Formula; System; Method; Remark; Adsorption energy before reaction (negative if bound) [eV]; Reaction energy (from the separated reactants to the separated products) [eV]; Reaction energy (from the separated reactants to the adsorbed products, before desorption) [eV]; Desorption energy of the gaseous product [eV]
hydrogen-terminated silicon (111) with one Si-H bond per top-layer atom; etch step (*Si)GeF3 + H2O(g) → *SiH + GeF3(OH)(g) (H2O breaking the last Ge-Si back bond), 1.15 nm² cell; r2SCAN+rVV10; not checked against measurements; -0.37; 0.51; 0.24; 0.26
α-cristobalite SiO2(101) with single silanols (one OH per surface Si) at 4.9 per nm²; "reaction O-HfCl3* + Me2NNH2 → O-HfCl2(NHNMe2)* + HCl (co-reactant's ligand exchange; following O-H* + HfCl4 → O-HfCl3* + HCl; the grafted Hf is bonded to one O and one OH of the surface), 1.63 nm² cell"; RPBE//r2SCAN+rVV10; not checked against measurements; -0.16; 0.67; 0.65; 0.02